Computed values

r2SCAN predicts that an O atom (bonded to 2 In and 2 Zn; 2.85 Å from the defect) (the higher in coupling of 2 such) at an O vacancy with one H 2.4 Å away (charge -1; as H on metal; the missing O was bonded to 1 In and 2 Zn; the metals nearest to the vacant site are Zn at 1.5 Å, Zn at 1.6 Å, In at 2.4 Å, Zn at 2.8 Å and Zn at 2.9 Å) in a-In–Ga–Zn–O with cation ratio In:Ga:Zn = 5:1:6 (remark: such values missed their lab check; a learned potential made the glass; it may ionize in a larger cell; metals trap two of the electrons, and in HSE06 such forms are almost never as stable as charge +1; the sign means little, as η is near 1) has a ¹⁷O quadrupole coupling C_Q (eQV_zz/h) of 3.62 MHz and a quadrupole asymmetry parameter η of 0.96. LAK on r²SCAN geometries gives an O atom (bonded to 2 In and 2 Zn; 2.97 Å from the defect) at an O vacancy (charge +2; the missing O was bonded to 3 In; nearest metals In at 2.4 Å, In at 2.5 Å, In at 3.0 Å, Zn at 3.1 Å and In at 3.2 Å) in a-In–Ga–Zn–O with cation ratio In:Ga:Zn = 3:1:1 (remark: such values missed their lab check; a learned potential made the glass) a ¹⁷O quadrupole coupling C_Q (eQV_zz/h) of 2.59 MHz.